With DFT (r2SCAN), we obtain for SrIrIn2 (Cmcm) (r2SCAN structure, axes a < c < b) an average Fermi velocity of 6.13 ×10⁵ m/s.
With B3LYP-D4/C-PCM with no outer waters, we obtain for aqueous [Zn(NO3)(OH)(H2O)3] (distorted octahedral, singlet, ligand bound by 2 O; ligand, in any protonation state: nitrate) a max. harmonic vib. freq. of 3831 cm⁻¹.
With DD-PBE0 on HSE06 geometries, we obtain for an oxygen–hafnium divacancy in HfZrO₄ (Pc, monoclinic) (polar orthorhombic phase, Hf and Zr in alternate (001) planes, charge -1, spin 1/2, on the O site with 2 Hf and 1 Zr at a mean 2.11 Å, about C1 symmetry, nucleus: Hf with 7 O at 2.06 to 2.25 Å, 3.82 Å from the atom with the most spin) (remark: this charge is never the stable one) an integrated spin magnetization in the atom's Voronoi volume of 0.003 electrons.
With r2SCAN+rVV10, we obtain for WF6 adsorbed on a full inhibitor layer of acetylacetone (enol) (bound by Hacac → C5H7O2* + ½ H2; 3.4 per nm²) on clean (100) surface of TiN (simulation cell cross-section 1.78 nm²) (remark: not checked against measurements; its electronic state is in doubt; the adsorbed precursor is ionized, so this holds only at about one per cell) an adsorption energy for molecular (undissociated) adsorption, negative if favorable of -1.30 eV.